First-principles data

Q: What does B3LYP give for ZnCdTe2 (space group P-4m2) (remark: doubtful: it includes the strain energy of another functional's geometry)?
A: The energy of mixing from CdTe and ZnTe in the F-43m structure is 11.01 meV/atom.